First-principles data

Calculations on MnCoNi intermetallic (P3m1) (-1.5% biaxial strain parallel to (0001)) with DFT-LDA (remark: doubtful) yield a magnetic moment of 0.00 μB per atom.
With MACE-MPA-0 (machine-learned potential), we obtain for SiMoN2 (R-3m) a formation energy from the elements of -0.36 eV per atom.
Calculations on Mg2CdZnS4 (Cm) with DFT (PBEsol) (remark: doubtful: it includes the strain energy of another functional's geometry) yield a formation energy from the elements of -1.05 eV per atom.
With DFT (PBEsol), we obtain for Al3As2Sb (P3m1) (under uniaxial strain of -0.75% in the [0001] direction) (remark: without LO-TO splitting) a highest phonon wavenumber at q = 0 (without LO–TO splitting) of 371 cm⁻¹.
Calculations on Si2CGe (P-4m2) with r2SCAN meta-GGA yield a formation energy from the elements of 0.28 eV per atom.
With DFT (PBE), we obtain for rhombohedral Al4C3 (R-3m) (-1.5% biaxial strain in the (0001) plane) a cell length a of 3.304 Å, a c of 25.23 Å, a density ρ of 3.007 g cm⁻³, a mean nearest-neighbor separation of 1.963 Å, a shortest bond length from C to its first coordination sphere of 1.928 Å and a maximum first-shell bond length around carbon of 2.201 Å. Experiment gives unstrained Al4C3 (R-3m) a = 3.33, c = 24.89 Å (X-ray diffraction). Experiment gives unstrained Al4C3 (hexagonal, R-3m) a density of 2.95 g/cm³ (298 K).
Calculations on ordered Mg0.5Zn0.5O (P3m1) with DFT (PBE) yield a density ρ of 4.114 g cm⁻³, a mean nearest-neighbor separation of 1.996 Å, a cell length a of 3.300 Å, a c of 5.208 Å and a ⟨d⟩ from the O site to its 4 NNs of 1.999 Å.
Calculations on the titanium molybdenum nitride Ti2MoN3 (Immm) with LAK yield a density of states N(E) averaged over approximately E_F ± 0.2 eV of 0.413 states/eV per atom.
With DFT (PBEsol), we obtain for NiAs-type NbS (P63/mmc) (+3% biaxial strain in the (0001) plane, other dimensions held) a density of states N(E) averaged over approximately E_F ± 0.2 eV of 0.693 states/eV per atom, an average v_F of 5.021 10⁵ m/s, a strain-induced change in total energy of 32.28 meV per atom and an average in-plane stress (tensile positive) of 10.84 GPa.
With DFT (PBEsol), we obtain for NbP (niobium monophosphide) (I41md) a formation energy from the elements of -1.10 eV per atom.
With DFT (PBEsol), we obtain for RhCo11 intermetallic (Pmm2) a density of states N(E) averaged over approximately E_F ± 0.4 eV of 1.061 states/eV per atom, a spin polarization P close to the Fermi level of -36.02 % and a maximum site-projected spin moment of 1.666 μ_B.
Calculations on ordered WS1.25Te0.75 (P3m1) (under uniaxial strain of +2% in the [1-100] direction) with PBE+D3(BJ) yield a strain-induced change in total energy of 3.851 meV per atom and a longitudinal stress in uniaxial tension (+) or compression (−) of 3.526 GPa.
With DFT (PBE), we obtain for CsLiClBr (R3m) (P = 1 GPa) a m_e* of 0.42 m_0.
With DFT (PBE), we obtain for Al2TaNbN4O2 (P1) (under uniaxial strain of -1.6% in the [100] direction) a m_e* of 3.65 m_0.
Calculations on In2AlGaO6 (Cm) (+3% biaxial strain in the (100) plane) with DFT (PBEsol) yield a maximum first-shell bond length around gallium of 1.923 Å and a lattice strain perpendicular to the (100) planes of -2.494 %.
With DFT (PBE), we obtain for the cobalt nickel silicide Co3NiSi8 (C2/m) (+1.6% biaxial strain parallel to (100)) an atomic volume of 13.2 Å3/atom.